Computed values

Formula & Space group & System & Theory & Remark & Result & expt. \\
\hline
potassium sodium zinc hydride KNa$_2$ZnH$_5$ & Immm & ε$_{biax}$ = -1% in the (001) plane & TASK & - & calculated E$_g$ (direct) 3.606 eV & - \\
gallium aluminum phosphide GaAl$_2$P$_3$ & Immm & - & PBEsol & - & atomic volume 16 Å^3/atom & - \\
KLi$_6$AsO$_6$ & R$\bar{3}$m & - & PET-OMAD-S (machine-learned potential) & without LO-TO splitting & highest optical phonon frequency at Γ 627 cm^-1 & - \\
yttrium scandium indium nitride YScInN$_3$ & P2/m & - & PBEsol & without LO-TO splitting & highest optical phonon frequency at Γ 618 cm^-1 & - \\
HfRuCoP2 & I-4m2 & - & PET-OMat-S (machine-learned potential) & - & elastic tensor component C$_{44}$ 53.53 GPa; Voigt-Reuss-Hill Poisson ratio ν$_{VRH}$ 0.348; longitudinal acoustic velocity (polycrystalline average) 5.517 km/s; speed of sound (shear waves, polycrystal) 2.664 km/s; Θ$_D$ (elastic) 373.1 K & - \\
Ga$_3$Al$_3$B$_2$P$_8$ & R3m & - & PET-MAD-S 1.6 (machine-learned potential) & - & softest optical mode frequency at q = 0 (negative if unstable) 49.67 cm^-1; mean phonon thermal conductivity κ$_{ph}$ at a temperature of 300 K 24.97 W/mK; phonon thermal conductivity κ$_{ph}$ in the plane normal to c at 300 K 30.06 W/mK; c-axis phonon thermal conductivity κ$_{ph}$ at T = 300 K 14.79 W/mK; lattice thermal conductivity (κ$_{xx}$ + κ$_{yy}$ + κ$_{zz}$)/3 at 300 K with one isotope per element 25.72 W/mK & - \\
intermetallic CrAu$_2$ & P6$_3$/mmc & - & PBEsol & not the ground state & crystal density 15.03 g/cc; mean NN distance 2.735 angstrom; cell parameter a 2.912 angstrom; c lattice constant 13.42 angstrom; mean bond length between the Au site and its 12 nearest neighbours 2.871 angstrom & - \\
Na$_3$LuBrCl$_5$ & P1 & - & PBEsol & - & bulk elastic modulus 21 GPa & - \\
Ba2MgF6 & I4/mmm & +1.5% biaxial strain in the (001) plane, other dimensions held & HSE06+BSE & - & BSE refractive index at 589 nm 1.613 & - \\
Ba$_3$In$_2$As$_3$P & C2 & under 2 GPa & HSE06 & - & calculated E$_g$ (direct) 1.553 eV & - \\
M-yttrium tantalate & C2/c & under 1.5 GPa & HSE06 & - & softest optical mode frequency at q = 0 (negative if unstable) 119.1 cm^-1 & - \\
germanium dioxide & Fddd & - & PBEsol & - & elastic tensor component C$_{44}$ 89.29 GPa; highest Γ-point phonon frequency of the simulation cell 796.1 cm^-1; Voigt-Reuss-Hill Poisson ratio ν$_{VRH}$ 0.288; longitudinal acoustic velocity (polycrystalline average) 7.401 km/s; speed of sound (shear waves, polycrystal) 4.040 km/s; Θ$_D$ (elastic) 612.0 K & GeO2 (amorphous): Poisson's ratio = 0.21, transverse speed of sound = 2.21 km/s (290 K), Debye temperature = 307 K (from elastic constants, sound velocities); GeO2 (rutile, P42/mnm): longitudinal speed of sound = 8.56 km/s (293 K, Hill average of single-crystal elastic constants, ultrasonic pulse) \\